| compound | symmetry | case | theory | remark | result |
|---|---|---|---|---|---|
| Ta/Pd(111) (single adatom) | - | - | DFT (PBEsol) | the same calculation in r2SCAN+rVV10 missed its lab check on metal adatoms | adsorption energy from the free atom (negative if bound) -8.183 eV |
| hydrolysis of GeH2(OH)–SiH3 (a cluster mimicking SiGe) at the Ge–Si bond promoted by NH3(aq) | - | plus 3 explicit H2O, etchant conc. 1 M, proceeding associatively on a path other than the lowest found | r²SCAN-D4/SMD//B3LYP-D4 | this method missed its lab check; ωB97M-V's barriers for Ge and SiGe are far above those from measured etch rates | Gibbs energy barrier at 25 °C (largest rise from the reactants or any minimum reached first) 119.7 kJ/mol |
| elementary step HCOOH* → CHOH* + O* on the Ru(0001) surface precovered by 1.9 chd nm⁻² | - | 1.59 nm² cell, chd: 1,3-cyclohexadiene | RPBE//rev-vdW-DF2 | an adsorbed state may be short-lived | reverse activation barrier from the separately adsorbed products 1.21 eV |
| fluorinated monoclinic HfO2(001), 7.6 nm⁻² bridging F, then 5.7 nm⁻² O swapped for 2 F each | - | recoil ejection of F from the surface, F bonded to 3 Hf atoms of the slab and 2.37 Å lower than the highest atom, initial velocity along the outward normal, 1.06 nm² supercell, T = 0 K | r2SCAN meta-GGA | - | mean length of its F-Hf bonds to the surface (before the kick) 2.24 Å; Bader charge of the kicked F (before the kick) -0.78 e; mean Bader charge of the Hf bonded to it (before the kick) 2.72 e |
| (CH3)2NH adsorbed on the clean Re(0001) surface | - | molecular adsorption, coverage 0.95 nm⁻² | r²SCAN+rVV10 | this method missed its lab check | adsorption energy (negative if bound) -1.52 eV |
| bixbyite yttrium oxide | - | O_i-O_i complex, charge 0, C1 symmetry, local vibrational mode: the 2nd highest of 2, mainly a stretch of O-O | PBEsol at r²SCAN's lattice | its lab check passed, but had no case like this | harmonic wavenumber 906 cm-1 |
| Zn_Ni in a-Ni50Zr50 | - | arithmetic mean over sites | r2SCAN meta-GGA | this method missed its lab check; a learned potential made the glass; only 1 site gave a value; sites were chosen for an easy hop of the host's atom | activation energy of the vacancy hop relative to Ni's own (barrier difference less binding) -0.05 eV |
| Nb_W in a-Ru46W28N26 | - | arithmetic mean over sites | RPBE on r²SCAN geometries | not checked against measurements; a learned potential made the glass; only 2 sites gave a value | substitution energy (against bulk Nb and bulk W) -1.16 eV |
| RuO4 adsorbed on Ru/Si-terminated CsCl-type RuSi(110) precovered with 6.2 Cl per nm² | - | 0.97 nm² cell | rev-vdW-DF2 | the surface itself rearranges; the layer rearranges into a higher form than its reference, and a lower one may exist; the search may have missed a lower arrangement of the layer | shortest bond from adsorbate Ru to surface Si 2.26 Å; shortest bond from adsorbate Ru to surface Ru 2.61 Å; shortest bond from adsorbate O to surface Si 1.68 Å; shortest bond from adsorbate O to surface Ru 2.13 Å; longest Ru-O bond length within the adsorbate 2.16 Å |
| tetragonal HfO2 in P42/nmc with Al at 3.12% and Y at 3.12% of the cation sites and O vacancies at 1.56% of the O sites for charge neutrality | - | fully relaxed, single Hf30AlYO63 SQS | r2SCAN meta-GGA | the same calculation in r2SCAN+rVV10 missed its lab check; the tetragonal cell is distorted, and is tetragonal only on average | energy relative to the polar Pca21 phase 26.4 meV per formula unit |
| cleavage of the In–P bond by HF in water for the In(OH)2(H2O)-PH2 cluster model of InP | - | 2 additional explicit H₂O, etchant at 1 mol L⁻¹, path starting with binding of the new group at the metal center | ωB97M-V/C-PCM//B3LYP-D4 | this method missed its lab check; includes the metal's uptake of water; the metal may hold too few waters | Gibbs energy of the product complex relative to the separated reactants (25 °C) -3.3 kJ/mol |
| BN | F-43m | C on N's site next to C on N's site, charge -1, spin 1/2, about C2v symmetry, nucleus: C with 4 B at 1.56 to 1.62 Å, part of the defect and with the most spin, mean of 2 alike | HSE06 hybrid DFT | - | principal ¹³C hyperfine value (smallest in size) 0.96 MHz; principal ¹³C hyperfine value (middle in size) 1.02 MHz; principal ¹³C hyperfine value (largest in size) 93.9 MHz; core-polarization part of the isotropic ¹³C hyperfine coupling -33.7 MHz |
| clean Ta(110) | - | B atom (in BH2; bonded to 2 H, and to 4 Ta of the surface) of the adsorbed product of the step BH3 → BH2* + H*, adsorbed at a surface density of 0.81 × 10¹⁴ per cm² | r²SCAN ΔSCF on r²SCAN+rVV10 geometries | not checked against measurements; the product may have lower forms | core-level B 1s binding-energy shift (relative to B bonded to 3 H in gaseous BH3, after adding the adsorbate-free surface's work function) -5.33 eV; initial-state part of the B 1s shift (relative to B bonded to 3 H in gaseous BH3, after adding the adsorbate-free surface's work function) -0.01 eV; final-state (screening) part of the B 1s shift (relative to B bonded to 3 H in gaseous BH3, after adding the adsorbate-free surface's work function) -5.32 eV |
| In2O3(111) (bixbyite, Ia-3, fluorinated surface, 3.4 F/nm²) | - | reaction In(NMe3)* + 3 F* → In vacancy + InF3(NMe3)(g) at a top In atom (originally bonded to 3 O and 3 F), periodic surface cell, 1.78 nm² in area | HSE06-D3(BJ)//r²SCAN+rVV10 | not checked against measurements; a state may be metastable | desorption energy of the etch product 5.21 eV |
| the reaction AlCl3* → AlCl2* + Cl* on Al/Ir-terminated IrAl(110) precovered with 7.8 Cl per nm² | - | 1.02 nm² cell | harmonic transition-state theory on optB88-vdW//rev-vdW-DF2 | the same calculation in rev-vdW-DF2 missed its lab check on clean surfaces' barriers; an adsorbed state may be short-lived; it may split as it lands; the layer rearranges into a higher form than its reference, and a lower one may exist; only an estimate, as no saddle converged; may be too fast, as any rise to the separated fragments isn't counted; the reactant is unbound in this method, so this means little | log10 of the forward rate constant in s⁻¹ (200 °C) 8.0; log10 of the forward rate constant in s⁻¹ (300 °C) 8.8; log10 of the forward rate constant in s⁻¹ (400 °C) 9.4 |
| AlN (aluminum nitride) | - | H_i-Zn_Al complex, charge -1, spin 1/2, about Cs symmetry, nucleus: N with 3 Al at 1.84 to 1.88 Å, 1 Zn at 2.04 Å and 1 H at 2.07 Å, 2.07 Å from the atom with the most spin, mean of 2 alike | HSE06 hybrid DFT | this charge is never the stable one | principal ¹⁴N hyperfine value (smallest in size) 13.5 MHz; principal ¹⁴N hyperfine value (middle in size) 13.6 MHz; principal ¹⁴N hyperfine value (largest in size) 26.8 MHz; core-polarization part of the isotropic ¹⁴N hyperfine coupling -4.01 MHz |
| antiferrodistortive strontium titanate | - | Co_Ti, charge -2, spin 3/2, about Ci symmetry, nucleus: Ti with 6 O at 1.81 to 2.05 Å, 3.86 Å from the atom with the most spin, mean of 4 alike | r²SCAN on HSE06 geometries | hardly checked against measurements for such a metal; some of the distortion may be the host's own; in a test radical the isotropic part was over 25% off the all-electron value | isotropic ⁴⁷Ti hyperfine coupling a -1.58 MHz; axial ⁴⁷Ti hyperfine coupling b (A∥ = a + 2b) -0.23 MHz |
| HfZrO4 | Pc | La on Zr's site, net spin 3 μB at charge +2 and 2 μB at charge +1 | HISS | the same atoms are lower as another defect; the spin is unsure; the host itself traps this carrier about as well; this method missed its lab check | transition level above valence band (+2/+1) 0.95 eV; transition level below conduction band (+2/+1) 5.54 eV |
| α-alumina | No. 167 | V_O-Zn_Al complex, charge 0, spin 1/2, about C1 symmetry, nucleus: Al with 5 O at 1.80 to 1.96 Å, 3.33 Å from the atom with the most spin | DD-PBE0 on HSE06 geometries | the isotropic part lacks core polarization | isotropic ²⁷Al hyperfine coupling a 29.5 MHz; axial ²⁷Al hyperfine coupling b (A∥ = a + 2b) 5.98 MHz |
| wurtzite GaN | P63mc | Cd on Ga's site next to Ge on Ga's site, charge +1, spin 1/2, about C1 symmetry, nucleus: N with 3 Ga at 1.94 to 1.95 Å and 1 Cd at 2.27 Å, with the most spin | PBEsol on HSE06 geometries | - | isotropic ¹⁴N hyperfine coupling a 8.20 MHz; axial ¹⁴N hyperfine coupling b (A∥ = a + 2b) 12.6 MHz; quadrupole coupling eQVzz/h of ¹⁴N 1.17 MHz; net spin on the atom (in its Voronoi cell) 0.265 electrons |
| ZrSiO4 (zirconium silicate) | No. 141 | V_O-F_O complex, charge -1, atom: F with 2 Zr at 2.09 to 2.28 Å, 1 O at 2.42 Å and 1 Si at 2.42 Å, part of the defect | HSE06 ΔSCF on r²SCAN geometries | such values missed their lab check, which had only other elements | core-level F 1s binding-energy shift (relative to F on O's site at charge +1) -3.58 eV |
| a shorted capacitor of tetragonal (P4mm) PbZr0.5Ti0.5O3 (001) between Pd(001) electrodes | - | 16 cation planes thick, ending in (Zr,Ti)O2 below and PbO above, ordered alloy, fcc Pd strained to fit the film, single domain, polarized away from the top interface | LDA on r²SCAN+rVV10 geometries | the same calculation in HSE06 missed its lab check; an interface reacted | electron barrier (interface that the polarization points away from) 1.49 eV; electron barrier (interface that the polarization points toward) 0.33 eV; hole barrier (interface that the polarization points away from) 0.85 eV; hole barrier (interface that the polarization points toward) 2.01 eV |
| ZrC | Fm-3m | Mo migration by the vacancy mechanism, on Zr's site, paired with a vacancy of Zr | RPBE on r²SCAN geometries | not checked against measurements; a lower path may be missing; activation energies built on it missed their lab check | migration barrier (in all three dimensions) 5.42 eV; top of the highest hop in which the guest moves (above the lowest guest-vacancy pair) 5.42 eV |
| tetragonal rutile tin dioxide | - | Zn_Sn-Sb_Sn complex, charge 0, spin 1/2, about Cs symmetry, nucleus: Sn with 6 O at 2.02 to 2.10 Å, 4.8 Å from the atom with the most spin, mean of 2 alike | r²SCAN on HSE06 geometries | - | net spin on the atom (in its Voronoi cell) 0.000 electrons |
| SiH2Cl2* scission to SiHCl2* + H* on Si-terminated PtSi (011) (axis convention b < a < c) precovered by 15.8 Si nm⁻² | - | slab area 1.58 × 10⁻¹⁴ cm² per cell | RPBE//rev-vdW-DF2 | the search may have missed a lower arrangement of the layer; the reactant is unbound in this method, so this means little | activation barrier from the adsorbed reactant 0.67 eV |
| Ge(100)-(2×1), with one H on each dimer atom | - | band of the N-C stretch of CH2 bonded to C and N (mixed with the rock of CH3 bonded to N; the higher in wavenumber of 2 such; one mode per cell) at the reacting site after the step Ge-H* + Hf(NEtMe)4 → Ge-Hf(NEtMe)3* + HNEtMe, 1.3 nm² cell | DFT (PBEsol) | the product may have lower forms | harmonic wavenumber 1241 cm-1 |
| reconstructed F-terminated a-SiO2 surface | - | one impact of a neutral 15 eV Ar atom, incident along the normal, aimed at a point 0.1 Å from the highest atom, which is F, on a line that passes 0.10 Å from F 0.8 Å above the top and 1.02 Å from Si 0.4 Å below the top, slab at 0 K | r²SCAN molecular dynamics | one trajectory, not a mean; a learned potential made the glass | greatest depth of the Ar (below the host's highest atom, negative above it) 2.87 Å; closest approach of the projectile to any F atom 1.68 Å; closest approach of the projectile to any O atom 2.76 Å; closest approach of the projectile to any Si atom 2.85 Å |
| bare p(2x2) Si(100) slab with buckled Si–Si dimers | - | band of the symmetric C-H stretch of CH3 bonded to N (5 modes per cell) at the reacting site after the step HfCp(NMe2)3 → Hf(C5H5)(NMe2)2* + NMe2*, computational cell 1.2 nm² in area | DFT (PBEsol) | not checked against measurements; the product may have lower forms; rough, from few k-points | infrared intensity (per cell, summed over both in-plane directions) 130 km/mol |
| aqueous cleavage of the Si-O bond of Si(OSiH3)2(OH)-OH (a cluster model of SiO2) by OH⁻ | - | plus 3 explicit H2O, etchant conc. 1 M, proceeding associatively | r²SCAN-D4/SMD//B3LYP-D4 | this method missed its lab check | Gibbs energy barrier at 25 °C (largest rise from the reactants or any minimum reached first) 58.4 kJ/mol; log10 of the Eyring rate per bond in s⁻¹ (25 °C, 1 mol/L of etchant) 2.6 |
| MgO | Fm-3m | Zr on Mg's site, net spin 0 μB at charge +2 and 1 μB at charge +1 | HISS | such values missed their lab check | relaxation energy (charge +2, from the geometry of charge +1) 1.35 eV; Huang Rhys factor (charge +2, from the geometry of charge +1) 16; effective phonon energy (charge +2, along the +2/+1 configuration coordinate) 81 meV; relaxation energy (charge +1, from the geometry of charge +2) 1.36 eV; Huang Rhys factor (charge +1, from the geometry of charge +2) 17; effective phonon energy (charge +1, along the +2/+1 configuration coordinate) 79 meV |
| Al(CH3CH(CH2)CH3)2F surface species on the Al-terminated (100) facet of NiAl | - | - | rev-vdW-DF2 | this method missed its lab check; some starts fell apart, so it may be short-lived | adsorption energy (negative if bound) -2.41 eV; formation energy (against Al(s), CH4(g), HF(g) and H2(g)) 1.39 eV |
| (001)-oriented polar orthorhombic Hf0.5Zr0.5O2 (space group Pca2_1) between short-circuited (110)-oriented tungsten electrodes | - | 8 cation planes thick, ordered alloy, bcc W strained to fit the film, abrupt single-domain model, polarization counted from cubic fluorite, with V in place of all the outermost cations and 1/2 O added for each outermost cation at its top interface, polarized toward the top interface | RPBE on r²SCAN+rVV10 geometries | the same calculation in HSE06 missed its lab check; sensitive to spin | electron barrier (interface that the polarization points away from) 1.42 eV; electron barrier (interface that the polarization points toward) 2.28 eV; hole barrier (interface that the polarization points away from) 2.76 eV; hole barrier (interface that the polarization points toward) 1.89 eV |